Relaxed structures from a DFT study of the gas-phase ligand exchange NbH3Cp2 + AlCl3 → NbH2Cp2Cl + AlHCl2

They can include metastable forms and fragments. Learned potentials proposed many of the starting structures.

A free molecule (10 C, 1 Cl, 12 H and 1 Nb atoms, singlet), relaxed in ωB97X-D3(BJ):
24
pbc="F F F"
Nb 0.385 -0.19 0.129
C -1.626 -1.428 -0.345
H -2.483 -1.374 0.326
C -1.351 -0.545 -1.438
H -1.986 0.271 -1.776
C -0.142 -0.96 -2.05
H 0.304 -0.535 -2.947
C 0.353 -2.08 -1.311
H 1.268 -2.631 -1.515
C -0.595 -2.383 -0.296
H -0.487 -3.163 0.453
C 0.382 1.24 2.104
H 0.576 0.796 3.077
C -0.877 1.349 1.487
H -1.832 1.055 1.921
C -0.678 1.923 0.19
H -1.46 2.185 -0.52
C 0.709 2.157 0.016
H 1.177 2.644 -0.836
C 1.375 1.689 1.192
H 2.447 1.716 1.377
Cl 1.129 -1.644 2.02
H 2.073 -0.486 -0.117
H 1.339 0.394 -1.14
